Calculated properties

| compound | space group | case | functional | remark | result | experiment |
|---|---|---|---|---|---|---|
| orthorhombic K2Pd3S4 | #70 | - | r²SCAN+rVV10 | - | bulk modulus 32 GPa | - |
| stannite Cu2ZnSiS4 | I-42m | - | DFT (r2SCAN) | without LO-TO splitting | highest zone-center phonon frequency 504 cm-1 | - |
| MgIrO4 | P21/c | - | r²SCAN+DMFT at 600 K with no U on the anions | - | weight of the conductivity under 0.5 eV by DMFT, as a share of the bands' 96 %; daylight transmittance of a 10 nm film by DMFT 44.7 %; solar absorptance of a metal's flat surface by DMFT 59 %; absorption coefficient at 633 nm by DMFT 36.6 per μm; reflectance at 633 nm by DMFT 38 %; paramagnet's gap in DMFT's optics 0.0 eV | - |
| tetragonal Ba2TeF2 | #139 | - | rev-vdW-DF2 | - | formation energy -3.17 eV/atom | - |
| tetragonal ZnMnSnO4 | #91 | - | DFT (r2SCAN) | - | share of the positive part of the expansion at 300 K that modes with a negative Grüneisen parameter cancel, by r2SCAN 5 %; mean linear thermal expansion at 300 K in the full quasi-harmonic approximation by r2SCAN 7.3 10⁻⁶/K; thermoelastic relaxation strength at 300 K by r2SCAN 7.48 parts per thousand | - |
| tetragonal In4AsSe3 | #139 | - | phonons alone in r²SCAN, at 300 K | - | mean free path of electrons at 300 K in r2SCAN, with any correction for spin-orbit coupling 5.5 nm; phonon-limited resistivity at 300 K in r2SCAN, with any correction for spin-orbit coupling 25.67 μΩ cm | - |
| tetragonal HfCo2B2 | #139 | - | DFT (r2SCAN) | - | volume 10.0 Å³/atom | - |
| orthorhombic ZnGa2GeN4 | #31 | temperature: 300 | DFT (r2SCAN) | - | lattice thermal conductivity along c at 300 K by the Boltzmann equation in r2SCAN 95.20 W/(m K) | - |
| rhombohedral ZnAlAsS | #160 | - | G₀W₀@r²SCAN (with r²SCAN's spin-orbit coupling added) | - | theoretical least direct gap by G0W0 with spin-orbit coupling 2.62 eV; theoretical excess of the least direct gap over the band gap by G0W0 with spin-orbit coupling 0.00 eV | - |
| LiZrSe2 | P-3m1 | - | G₀W₀@r²SCAN | - | lifetime of electrons at 2 eV by G0W0 1.8 fs; inelastic mean free path of electrons at 2 eV by G0W0 0.8 nm; inelastic mean free path of electrons at 5 eV by G0W0 1.2 nm; lifetime of holes at 2 eV by G0W0 13.9 fs; inelastic mean free path of holes at 2 eV by G0W0 6.8 nm | - |
| hübnerite (MnWO4) | - | - | DFT (r2SCAN) | - | formation energy -2.31 eV/atom | formation enthalpy -312.5 kcal/mol (298 K, combustion calorimetry) |
| monoclinic Al2Ge2O7 | #15 | - | r²SCAN0 | - | net magnetic moment 0.00 μB/atom | - |
| Sc7In3N2 | Cmmm | (010) surface | DFT (r2SCAN) | - | work function 3.61 eV | - |
| rhombohedral Pr2Co15Al2 | #166 | - | DFT (r2SCAN) | - | density 8.02 g/cm³; energy above competing phases 61 meV/atom; states at Fermi level 0.67 per eV per atom | - |
| orthorhombic ZnSnN2 | #33 | - | HSEsol | - | net magnetic moment 0.00 μB/atom | - |
| orthorhombic ordered MgTe0.75Se0.25 | #31 | - | an optimally tuned hybrid (PBE-based, with a spin-orbit correction) | - | theoretical excess of the least direct gap over the band gap, by the optimally tuned hybrid 0.00 eV | - |